First-principles data

According to LDA, AgSr2Zn (Fm-3m) has a C44 of 23.38 GPa, a Hill-averaged Poisson ratio of 0.276, a longitudinal sound speed in the polycrystalline material of 3.382 km s⁻¹, a shear sound speed (polycrystalline) of 1.881 km s⁻¹ and a Debye temperature derived from elastic moduli of 208.6 K.

At the GGA-PBEsol level, NiRhTa (P63/mmc) shows a C44 of 66.15 GPa, a Hill-averaged Poisson ratio of 0.347, a longitudinal sound speed in the polycrystalline material of 5.258 km s⁻¹, a shear sound speed (polycrystalline) of 2.543 km s⁻¹ and a Debye temperature derived from elastic moduli of 356.0 K.

At the GGA-PBEsol level, Al3CuPtRh (Pmm2) shows a longitudinal sound speed in the polycrystalline material of 4.708 km s⁻¹, a shear sound speed (polycrystalline) of 1.735 km s⁻¹ and a Debye temperature derived from elastic moduli of 232.5 K.

At the LDA level, TiNbGeC (P-6m2) shows a volume per atom of 13 Å^3/atom.

According to LDA, Au3LiLu4 (P4/mmm) (on the lattice of Y4Au3Li) has a density of states N(E) averaged over approximately EF ± 0.2 eV of 0.534 states/eV per atom.

At the HSE level, monocalcium aluminate (P21/m) (+1.6% biaxial strain in the (001) plane, other dimensions held) shows a wavenumber of the lowest-lying optical phonon at the Brillouin zone centre (negative if imaginary) of 137.6 1/cm.

According to r²SCAN, In4Ga2As3Sb3 (P3m1) (+0.5% uniaxial strain along [1-100]) has a volume per atom of 30 Å^3/atom.

According to r²SCAN, As2GeO8Sr (C2/m) has a me* of 0.45 m_e.

According to r²SCAN, NiSr (P63/mmc) has a wavenumber of the lowest-lying optical phonon at the Brillouin zone centre (negative if imaginary) of 55.83 1/cm.

According to r²SCAN, AgHg2GaTe4 (I-42m) (-1.2% biaxial strain in the (001) plane) has a volume per atom of 33 Å^3/atom.

According to HSE, Al3MgSr (I-4m2) has a C33 of 111.2 GPa, a C44 of 48.17 GPa, a Hill-averaged Poisson ratio of 0.192, a longitudinal sound speed in the polycrystalline material of 6.160 km s⁻¹, a shear sound speed (polycrystalline) of 3.804 km s⁻¹ and a Debye temperature derived from elastic moduli of 435.7 K.

At the rVV10 level, HfPtS6Zr (P3m1) shows a volume per atom of 22 Å^3/atom.